- Co₅NiRu₂ (space group P4/mmm): DFT (PBE) DOS within ~0.2 eV of E_F 1.318 states/eV per atom, spin polarization near the Fermi level -28.36 %, maximum site-projected spin moment 1.647 Bohr magnetons